{"compound": "W", "space_group": "Im-3m", "system": "solute In on the (110) surface, unreconstructed, with the step along [1-11], on the vicinal (5 4 -1) surface with terraces 11.6 Å wide, one In per 8.2 Å of step, with In attached to the step as an adatom", "method": "GGA-PBEsol", "height h above the ideal (unrelaxed) step edge [Å]": 0.09, "lateral distance from the unrelaxed step edge (positive towards the lower terrace) [Å]": 2.59, "minimum In-W distance [Å]": 2.85}
{"compound": "iridium", "space_group": "Fm-3m", "system": "Mn impurity on the (111) surface, unreconstructed, with the B step (close-packed, with a triangular microfacet), on the vicinal (332) surface with terraces 12.5 Å wide, one Mn per 8.1 Å of step, with Mn attached to the step as an adatom", "method": "GGA-PBEsol", "height h above the ideal (unrelaxed) step edge [Å]": -0.18, "lateral distance from the unrelaxed step edge (positive towards the lower terrace) [Å]": 2.19, "minimum Mn-Ir distance [Å]": 2.48}
{"compound": "aluminium", "space_group": "Fm-3m", "system": "atomic F adsorbate on the (111)-oriented surface, unreconstructed, with the B step (close-packed, with a triangular microfacet), on the vicinal (332) surface with terraces 13.1 Å wide, one F per 8.5 Å of step, with F at the step, bonded to 1 Al of the step's edge", "method": "GGA-PBEsol", "height h above the ideal (unrelaxed) step edge [Å]": 1.46, "lateral distance from the unrelaxed step edge (positive towards the lower terrace) [Å]": 0.80, "minimum F-Al distance [Å]": 1.69}
{"compound": "nickel monoaluminide", "space_group": "Pm-3m", "system": "atomic O adsorbate on the (110)-oriented surface, unreconstructed, with the step along [1-11], on the vicinal (5 4 -1) surface with terraces 10.5 Å wide, one O per 9.9 Å of step, with O at the step, bonded to 1 Al of the step's edge, 1 Al of the terrace and 1 Ni of the terrace", "method": "GGA-PBEsol", "height h above the ideal (unrelaxed) step edge [Å]": 1.06, "lateral distance from the unrelaxed step edge (positive towards the lower terrace) [Å]": -1.45, "minimum O-Al distance [Å]": 1.80}